DFT results

VN3S2Br2 in P-1 by r2SCAN with spin–orbit coupling => valence spin splitting 0.00 meV, valence spin splitting coefficient α 0.00 eV Å, conduction spin splitting 0.00 meV, conduction spin splitting coefficient α 0.00 eV Å
RbK2CdBr5 in I4/mcm by r2SCAN+rVV10 => electrons per atom (filled shells, Br 4p) 5.7, band centre from the valence band top (filled shells, Br 4p) -1.57 eV